Calculated properties

We ran RPBE//rev-vdW-DF2 on the ALD surface step H2* + F* → HF* + H* on Mo(110) with 7.1 nm⁻² of preadsorbed F (in-plane cell area 1.12 nm²) (remark: the layer rearranges into a higher form than its reference, and a lower one may exist; an adsorbed state may be short-lived) and found that its activation energy of the reverse reaction from the separately adsorbed products is 0.49 eV.